Calculated properties

- (101) surface of α-cristobalite SiO<sub>2</sub> with 4.9 Q³ silanols/nm², band of the Hf-N stretch of N bonded to two C and Hf (mixed with the rock of CH3 bonded to N; one mode per cell) at the reacting site before the step O-Hf(C5H5)(NMe2)2* → O-HfH(C5H5)(NMe2)* + MeN=CH2 (earlier: HfCp(NMe2)3 binds at O-H and loses NMe2 as HNMe2), lateral cell size 1.6 nm²: PBEsol (remark: not checked against measurements; rough, from few k-points) infrared intensity (per cell, summed over both in-plane directions) 20 km/mol
- otherwise H-passivated (110) surface of Si, band of the torsion of SiH bonded to Si (mixed with the bend of H bonded to two Si; one mode per cell) at the reacting site after the step SiH2Cl* → SiH* + HCl(g) (at two bonded surface atoms (Si-SiH2Cl and Si-H)), lateral cell size 1.3 nm²: r²SCAN+rVV10 (remark: not checked against measurements; this method's intensities are noisy on Si and Ge, and weak ones by twofold or more; the product may have lower forms) infrared intensity (per cell, field normal to the surface) 1.0 km/mol
- NH<sub>2</sub>/NH-terminated β-Si<sub>3</sub>N<sub>4</sub>(0001) (6.0 NH<sub>2</sub> nm⁻², 6.0 NH nm⁻²), band of the skeletal bend at C bonded to Mo and O (mixed with the skeletal bend at Mo bonded to five C and N; the higher in wavenumber of 2 such; 2 modes per cell) at the reacting site after the step Mo(CO)6 → Mo(CO)5* + CO, lateral cell size 1.5 nm²: rev-vdW-DF2 (remark: not checked against measurements; the product may have lower forms) infrared intensity (per cell, field normal to the surface) 0.0 km/mol
- hydroxylated α-Al<sub>2</sub>O<sub>3</sub>(0001) (15.3 bridging OH/nm²), band of the bend of OH bonded to two Al (one mode per cell) at the reacting site before the step O-HfCl3* + H2O → O-HfCl2(OH)* + HCl (earlier: HfCl4 binds at O-H and loses Cl as HCl), lateral cell size 1.4 nm²: rev-vdW-DF2 (remark: not checked against measurements) infrared intensity (per cell, field normal to the surface) 14 km/mol
- hydroxylated m-HfO<sub>2</sub>(-111) with 2.3 terminal and 2.3 bridging OH groups per nm², band of the skeletal bend at W bonded to five F and two O (mixed with the Hf-F stretch of F bonded to Hf and W; the highest in wavenumber of 3 such; one mode per cell) at the reacting site after the step O-H* + WF6 → O-WF5* + HF, lateral cell size 1.3 nm²: rev-vdW-DF2 (remark: not checked against measurements; the product may have lower forms) infrared intensity (per cell, field normal to the surface) 19 km/mol